Task: estimate the one-shot HSE06 on r²SCAN+rVV10 orbitals and geometries result for a free-standing rutile (P42/mnm) TiO2(100) slab with 6 cation layers (2×2 supercell (54 Å²), on top and bottom faces alike 1 sets each of 3 O replaced by 2 N) (remark: this method missed its lab check; the k-mesh can miss a band edge).
Answer: ionisation potential from the bulk valence band maximum at the higher-vacuum-level face 8.08 eV and bulk-referenced IP of the surface with the lower vacuum energy 8.03 eV

Q: What does one-shot HSE06 on r²SCAN+rVV10 orbitals and geometries give for a vacuum-separated Hf0.5Zr0.5O2 (111) slab containing 6 cation planes and constructed from the non-centrosymmetric orthorhombic structure (space group Pca2_1) (polar axis c, Hf and Zr in alternate planes, with 1 × (OH⁻ added on the positive face and H⁺ added on the negative face), doped with 1 Ge for Hf per 45 Å² cell, dopants in the outermost cation layer at the polarization's negative face) (remark: not checked against measurements; includes a lasting rearrangement of the host; sensitive to the arrangement of H; the k-mesh can miss a band edge)?
A: The surface ionization energy at the positive end of the polarization is 7.35 eV, the ionisation potential at the negatively polarised face is 6.75 eV, the E_ea (positively polarised face) is 2.50 eV, the depth of the conduction band minimum below the vacuum level of the negative polar face is 1.91 eV and the calculated electronic band gap (counting any surface states) is 4.8 eV.

Task: estimate the r²SCAN+rVV10 result for an isolated slab with 3 metal-atom layers built from bulk P42/nmc HfO2 in the (100) orientation (indices based on a 3.6 × 3.6 × 5.2 Å unit cell, bare surfaces) (remark: not checked against measurements; the film left that phase as it relaxed, and what it became depends on the search; the k-mesh can miss a band edge).
Answer: ionization energy of the surface with the higher vacuum level 7.93 eV, ionisation energy I measured to the lower of the slab's two vacuum levels 7.42 eV, E_EA on the high-vacuum-level side of the film 3.11 eV, electron affinity relative to the lower of the film's two vacuum levels 2.60 eV and calculated electronic band gap (counting any surface states) 4.8 eV

Task: estimate the HSE06 on r²SCAN+rVV10 geometries result for a free-standing (-111) film of 3 cation layers cut from monoclinic (P21/c) Hf0.5Zr0.5O2 (Hf and Zr in alternate planes, with 4 × (O replaced by 2 F) on each face per 44 Å² cell) (remark: not checked against measurements; the k-mesh can miss a band edge).
Answer: ionization energy of the surface with the higher vacuum level 10.73 eV, ionisation energy I measured to the lower of the slab's two vacuum levels 10.70 eV, E_EA on the high-vacuum-level side of the film 4.59 eV and electron affinity relative to the lower of the film's two vacuum levels 4.56 eV

Task: estimate the r²SCAN+rVV10 result for an isolated slab with 6 metal-atom layers built from bulk P42/nmc Hf0.5Zr0.5O2 in the (101) orientation (indexed on a 3.6 × 3.6 × 5.2 Å cell, Hf and Zr in alternate planes, with 2 H2O taken up on each face, doped with 2 Gd for Hf and 1 O vacancy per 45 Å² cell, dopants in the outermost cation layer at the face with the higher vacuum level before doping) (remark: not checked against measurements; sensitive to the arrangement of H; the k-mesh can miss a band edge; 4f levels left out).
Answer: vacuum level minus VBM at the face whose vacuum level was higher before doping 5.55 eV, ionisation energy at the face with the lower vacuum level before doping 6.90 eV, χ at the face whose vacuum level was higher before doping 0.94 eV, electron affinity at the face with the lower vacuum level before doping 2.29 eV and calculated electronic band gap (counting any surface states) 4.6 eV

Q: What does one-shot HSE06 on r²SCAN+rVV10 orbitals and geometries give for a freestanding (001)-oriented monoclinic Hf0.5Zr0.5O2 (P21/c) thin film with a thickness of 6 cation layers (Hf and Zr in alternate planes, 2×1 cell, bare, doped with 1 Ti for Hf per 53 Å² cell, dopants in the middle layers) (remark: not checked against measurements; the k-mesh can miss a band edge)?
A: The vacuum level minus VBM at the face whose vacuum level was higher before doping is 8.65 eV, the ionisation energy at the face with the lower vacuum level before doping is 8.10 eV, the χ at the face whose vacuum level was higher before doping is 3.72 eV, the electron affinity at the face with the lower vacuum level before doping is 3.17 eV and the calculated electronic band gap (counting any surface states) is 4.9 eV.

Q: What does r²SCAN+rVV10 give for a freestanding (100)-oriented cubic fluorite CeO2 (Fm-3m) film 6 cation layers thick (under +2% biaxial strain, clean surfaces) (remark: not checked against measurements; the k-mesh can miss a band edge)?
A: The two-surface average ionization energy (IE) is 7.11 eV, the mean electron affinity of the two faces is 5.33 eV and the calculated electronic band gap (counting any surface states) is 1.8 eV.

Q: What does r²SCAN+rVV10 give for a free-standing (010) film of 8 cation layers cut from non-polar orthorhombic (Pbcn) ZrO2 (indexed on a 5.0 × 5.6 × 5.2 Å cell, bare) (remark: not checked against measurements; the Pbcn crystal isn't quite a minimum; it may have no barrier to the lower form; only metastable; the k-mesh can miss a band edge)?
A: The two-surface average ionization energy (IE) is 4.51 eV, the mean electron affinity of the two faces is 1.33 eV and the calculated electronic band gap (counting any surface states) is 3.2 eV.